Simulation summary

α-cristobalite SiO$_2$(101) surface with 2.4 OSi(CH3)3 and 2.4 OH groups per nm², Mo atom (bonded to 5 Cl, and to O of the surface) of intact adsorbed MoCl5, coverage 0.61 per nm²; r2SCAN on r2SCAN+rVV10 geometries (remark: one of several forms of this termination; less sure, as electrons probably drifted into a level that the hole pulls down); Bader charge of Mo (with the core hole, counting its charge) 1.73 e; local spin moment of Mo (with the core hole) 0.86 μB; adsorbate's gain of Bader electrons with the core hole (which overstates the charge transfer) 0.56
IrSi (Pnma), Mo migration by the interstitial mechanism, axes b < a < c; r2SCAN; Bader charge of Mo (at the transition state) 0.76 e; magnetic moment of Mo (at the transition state) 0.11 μB; relaxation volume (at the transition state) 21.3 Å³; shortest Mo-Si distance (at the transition state) 2.38 Å; shortest Mo-Ir distance (at the transition state) 2.47 Å
bare Mo(110) surface, surface Mo atom (bonded to 10 Mo, and to Zn of the adsorbate; level with the adsorbate-free surface's top heavy atom; one of 3 alike) beside intact adsorbed ZnMe2, coverage 0.89 per nm²; r2SCAN on r2SCAN+rVV10 geometries (remark: at best metastable, as a reacted form is lower); Bader charge of Mo (ground state) -0.02 e; Bader charge of Mo (with the core hole, counting its charge) -0.46 e; range of the initial-state Mo 3d5/2 shifts over the like atoms (highest less lowest) 0.09 eV
interstitially incorporated Mo in amorphous Al$_3$O$_3$N, charge +2, mean over cells; r2SCAN (remark: a learned potential made the glass); Bader charge of Mo (at the start of migration) 1.27 e; net spin moment (at the start of migration) 4 μB; distance from Mo to its nearest atom (at the start of migration) 2.14 Å; strain energy of the glass (at the start of migration) 3.25 eV